Crystal, System, Functional, Remark, Result
HCOOH(ads) → CHOH(ads) + O(ads) on Ru(10-15) with 2.2 nm⁻² of preadsorbed trimethylenemethane, "1.35 nm² cell, tmm: trimethylenemethane", harmonic transition-state theory on rev-vdW-DF2, this method missed its lab check on clean surfaces' barriers; the layer rearranges into a lower form than its reference; the layer has a lower arrangement that the search missed; counts from the reactant's rearranged layer; the search may have missed a lower arrangement of the layer, "lg(k_rev/s⁻¹) at 300 °C, site-normalised, unit coverages -0.5"
SiH3SiH2SiH2* dissociating to SiH3SiH2* + SiH2* on Mo/Si-terminated tetragonal MoSi2 (110), -, harmonic transition-state theory on rev-vdW-DF2, this method missed its lab check on barriers; an adsorbate has partly split, "lg(k_rev/s⁻¹) at 300 °C, site-normalised, unit coverages 7.9"
surface step MoCl5* + SiI3* → MoCl4* + SiClI3* on the silicon-terminated (110) face of Mo5Si3, -, harmonic transition-state theory on RPBE//rev-vdW-DF2, a bond is so stretched that an adsorbate may be little more than its pieces; the saddle has no imaginary mode on a rigid slab; further bonds break past the saddle, "lg(k_rev/s⁻¹) at 300 °C, site-normalised, unit coverages -3.8"
reaction SiH4* → SiH3* + H* on Ni-terminated δ-Ni2Si(100) (axes b < a < c) precovered with 5.7 CO per nm², in-plane cell area 1.05 nm², harmonic transition-state theory on r²SCAN+rVV10//rev-vdW-DF2, "the same calculation in rev-vdW-DF2 missed its lab check on clean surfaces' barriers; the layer rearranges into a higher form than its reference, and a lower one may exist; no saddle was found on the path", "lg(k_rev/s⁻¹) at 300 °C, site-normalised, unit coverages 12.7; log10 of the reactive sticking coefficient at 300 °C, neglecting site blocking by the layer 0.0"
dissociation of SiH3CH3* into CH3* and SiH3* on the Si-terminated NbSi2(10-12) slab precovered by CH3O at 7.8 per nm², in-plane cell area 1.53 nm², harmonic transition-state theory on RPBE//rev-vdW-DF2, "the surface itself rearranges; the layer rearranges into a higher form than its reference, and a lower one may exist; only an estimate, as no saddle converged", "lg(k_rev/s⁻¹) at 300 °C, site-normalised, unit coverages -1.4; log10 of the reactive sticking coefficient at 300 °C, neglecting site blocking by the layer -37.7"
W(c-CCHCHCHCHCH)* → W* + c-CCHCHCHCHCH* on W(110), -, harmonic transition-state theory on RPBE//rev-vdW-DF2, -, "lg(k_rev/s⁻¹) at 300 °C, site-normalised, unit coverages 8.9"
the reaction Rh(CH2CHCH2)(CO)2* → Rh(CH2CHCH2)(CO)* + CO* on Al/Rh-terminated RhAl(110) precovered with 4.0 Al(CH3) per nm², 1.01 nm² cell, harmonic transition-state theory on optB88-vdW//rev-vdW-DF2, the same calculation in rev-vdW-DF2 missed its lab check on clean surfaces' barriers, "lg(k_rev/s⁻¹) at 300 °C, site-normalised, unit coverages 3.9; log10 of the reactive sticking coefficient at 300 °C, neglecting site blocking by the layer 0.0"
dissociation step *Mo(C6H6)2 → *Mo(C6H6) + *C6H6 on the (110) facet of Mo, -, harmonic transition-state theory on RPBE//rev-vdW-DF2, "an adsorbate's ring lies on the surface, and has nearly left its metal; the path may rise further; only an estimate, as no saddle converged", "lg(k_rev/s⁻¹) at 300 °C, site-normalised, unit coverages -9.9"
conversion of adsorbed Rh(chd) plus adsorbed O into adsorbed Rh(cyclo[CH2CHCHCHCHCH]) plus adsorbed OH on rhodium (100), "chd: 1,3-cyclohexadiene", harmonic transition-state theory on r²SCAN+rVV10//rev-vdW-DF2, "the same calculation in rev-vdW-DF2 missed its lab check on barriers; a bond is so stretched that an adsorbate may be little more than its pieces; a lower path, on which other bonds change too, may exist", "lg(k_rev/s⁻¹) at 300 °C, site-normalised, unit coverages -1.6"
"surface reaction of adsorbed Al(CH3)3Cl with adsorbed Cu, giving adsorbed Al(CH3)2Cl and Cu(CH3), on the mixed Al/Cu-terminated (101) face of θ-CuAl2", -, harmonic transition-state theory on r²SCAN+rVV10//rev-vdW-DF2, "the same calculation in rev-vdW-DF2 missed its lab check on barriers; the barrier may be too low, as DFT didn't follow the whole path", "lg(k_rev/s⁻¹) at 300 °C, site-normalised, unit coverages 3.1"
"reaction of adsorbed Al(CH3CH(CH2)CH3)3 with adsorbed CuI to Al(CH3CH(CH2)CH3)3I* + Cu* on η2 phase CuAl(001), Al/Cu-terminated, axes b < c < a", -, harmonic transition-state theory on optB88-vdW//rev-vdW-DF2, "the same calculation in rev-vdW-DF2 missed its lab check on barriers; only an estimate, as no saddle converged", "lg(k_rev/s⁻¹) at 300 °C, site-normalised, unit coverages 11.7"
hydrogen transfer to the surface (Si2H6* → SiH3SiH2* + H*) on Si-terminated C54-TiSi2(111) with an initial I adatom density of 5.9 nm⁻², in-plane cell area 1.36 nm², harmonic transition-state theory on rev-vdW-DF2, "this method missed its lab check on clean surfaces' barriers; the surface itself rearranges; the layer rearranges into a higher form than its reference, and a lower one may exist; the layer has a lower arrangement that the search missed", "lg(k_rev/s⁻¹) at 300 °C, site-normalised, unit coverages 6.6"
the reaction MoP(PF3)4* → Mo(PF3)4* + P* on Mo/N-terminated β-Mo2N(001), -, harmonic transition-state theory on RPBE//rev-vdW-DF2, "only an estimate, as no saddle converged", "lg(k_rev/s⁻¹) at 300 °C, site-normalised, unit coverages 1.3"
"H transfer from adsorbed CH3CH2I to the surface, leaving adsorbed CH3CHI, on Ir(111) already bearing 1.9 MeCp ligands per square nanometer", in-plane cell area 1.61 nm², harmonic transition-state theory on RPBE//rev-vdW-DF2, "the barrier may be too high, as the path starts above the reactants' lowest state", "lg(k_rev/s⁻¹) at 300 °C, site-normalised, unit coverages 3.7"
bond-breaking step that turns adsorbed Al(CH3)2ClF into adsorbed Al(CH3)2F plus chlorine adatom on Al/Ru-terminated RuAl(110), -, harmonic transition-state theory on RPBE//rev-vdW-DF2, -, "lg(k_rev/s⁻¹) at 300 °C, site-normalised, unit coverages 7.7"
the reaction SiH2I2* → SiH2I* + I* on Si-terminated Mo3Si(110) precovered with 3.0 CO per nm², 1.35 nm² cell, harmonic transition-state theory on RPBE//rev-vdW-DF2, an adsorbed state may be short-lived, "lg(k_rev/s⁻¹) at 300 °C, site-normalised, unit coverages 7.8"